an In dangling bond (backed by two P and one O) with added OH near the interface of HfO2 on In-terminated InP(001) (depth 1.0 Å in InP from interface 2, between its lower cation-terminated (001) face and HfO$_2$) was studied in HSE06 (remark: one site in one model; the site was built around H, so may be tight; a lower structure may be missing; the passivant also bonds to other atoms; its depth differs with its charge; not checked against measurements), where its E$_{bind}$ (> 0 for bound) with respect to free OH•, E$_F$ at VBM(InP) equals 1.72 eV, its passivation energy relative to a free OH radical (positive for binding), mid-gap Fermi level in InP equals 2.38 eV and its OH removal energy to a free OH radical with E$_F$ at the InP conduction-band minimum equals 3.04 eV.

an As dangling bond (backed by one As, one Ga and one In) with added OH near the interface of Al$_2$O$_3$ on As-terminated In$_{0.5}$Ga$_{0.5}$As(001) (in In$_{0.5}$Ga$_{0.5}$As, 1.3 Å from the lower As-terminated In$_{0.5}$Ga$_{0.5}$As(001)/Al$_2$O$_3$ interface (no. 2)) was studied in HISS (remark: one site in one model; the site was built around H, so may be tight; a lower structure may be missing; the passivant doesn't stay bonded at the defect; the defect moves or rebonds away from this site; its depth differs with its charge; not checked against measurements), where its dissociation energy into the defect plus a free OH radical (positive if bound), charge -1 conserved equals 2.65 eV, its passivation energy relative to a free OH radical (positive for binding), mid-gap Fermi level in In$_{0.5}$Ga$_{0.5}$As equals 3.30 eV and its OH removal energy to a free OH radical with E$_F$ at the In$_{0.5}$Ga$_{0.5}$As conduction-band minimum equals 3.72 eV.

a Si dangling bond (backed by one Ge, one O and one Si) with added OH near the interface of SiO2 on Si0.5Ge0.5(001) strained to Si (0.7 Å into the Si0.5Ge0.5 from interface 2) was studied in HSE06 (remark: one site in one model; the site was built around H, so may be tight; a lower structure may be missing; not checked against measurements), where its dissociation energy into the defect plus a free OH radical (positive if bound), charge 0 conserved equals 4.37 eV, its E$_{bind}$ (> 0 for bound) with respect to free OH•, E$_F$ at VBM(Si$_{0.5}$Ge$_{0.5}$) equals 4.26 eV, its passivation energy relative to a free OH radical (positive for binding), mid-gap Fermi level in Si$_{0.5}$Ge$_{0.5}$ equals 4.37 eV and its OH removal energy to a free OH radical with E$_F$ at the Si$_{0.5}$Ge$_{0.5}$ conduction-band minimum equals 4.37 eV.

a Ga dangling bond (backed by three N) with added OH near the interface of SiO2 on the polar faces of GaN (0.6 Å into the GaN from interface 1, the Ga face, (0001), of GaN against SiO2) was studied in HISS (remark: one site in one model; the site was built around H, so may be tight; a lower structure may be missing; the passivant also bonds to other atoms; its depth differs with its charge; not checked against measurements), where its E$_{bind}$ (> 0 for bound) with respect to free OH•, E$_F$ at VBM(GaN) equals 1.90 eV.